DFT results

orthorhombic Mn2CrTeS2 (space group Ibam, No. 72) by r²SCAN → volume 22.7 Å³ per atom
cubic Ti3Al2O (space group P4_132, No. 213) by r²SCAN → volume 13.6 Å³ per atom